DFT results

WC predicts that the (11-20) surface of InGaP2 (R-3m) (8.0 Å film) has an electron affinity of 3.92 eV.